Formula & Space group & System & Theory & Tensile surface stress τ averaged over in-plane directions [N/m] \\
\hline
trigonal InRu2O6(0001) surface & P-3m1 & terminated by In over 3 O & r²SCAN & 0.4 \\